First-principles data

[binary-encounter-Bethe (BEB) theory on G0W0 levels//ωB97X-D3(BJ)] gaseous YCp2Br, name: bromobis(cyclopentadienyl)yttrium (remark: not checked against measurements): total electron-impact ionization cross section at 70 eV = 33.1 Å², total electron-impact ionization cross section at 100 eV = 31.6 Å², total electron-impact ionization cross section at 200 eV = 24.5 Å², total electron-impact ionization cross section at 500 eV = 14.1 Å², total electron-impact ionization cross section at 1000 eV = 8.50 Å²
[binary-encounter-Bethe (BEB) theory on G0W0 levels//ωB97X-D3(BJ)] gaseous WS2, name: tungsten disulfide (remark: not checked against measurements; a ground state's spin is unsure): total electron-impact ionization cross section at 70 eV = 14.0 Å², total electron-impact ionization cross section at 100 eV = 13.0 Å², total electron-impact ionization cross section at 200 eV = 9.71 Å², total electron-impact ionization cross section at 500 eV = 5.45 Å², total electron-impact ionization cross section at 1000 eV = 3.25 Å²
[binary-encounter-Bethe (BEB) theory on G0W0 levels//ωB97X-D3(BJ)] gaseous FeCl2(CO), name: carbonyldichloroiron (remark: not checked against measurements): total electron-impact ionization cross section at 70 eV = 12.8 Å², total electron-impact ionization cross section at 100 eV = 12.7 Å², total electron-impact ionization cross section at 200 eV = 10.6 Å², total electron-impact ionization cross section at 500 eV = 6.52 Å², total electron-impact ionization cross section at 1000 eV = 4.05 Å²
[binary-encounter-Bethe (BEB) theory on G0W0 levels//ωB97X-D3(BJ)] gaseous CuO, name: copper monoxide (remark: not checked against measurements): total electron-impact ionization cross section at 70 eV = 5.38 Å², total electron-impact ionization cross section at 100 eV = 5.70 Å², total electron-impact ionization cross section at 200 eV = 5.43 Å², total electron-impact ionization cross section at 500 eV = 3.87 Å², total electron-impact ionization cross section at 1000 eV = 2.57 Å²
[binary-encounter-Bethe (BEB) theory on G0W0 levels//ωB97X-D3(BJ)] gaseous AsCl2(NiPr2), name: dichloro(diisopropylamino)arsine (remark: not checked against measurements): total electron-impact ionization cross section at 70 eV = 30.5 Å², total electron-impact ionization cross section at 100 eV = 29.3 Å², total electron-impact ionization cross section at 200 eV = 22.8 Å², total electron-impact ionization cross section at 500 eV = 13.1 Å², total electron-impact ionization cross section at 1000 eV = 7.89 Å²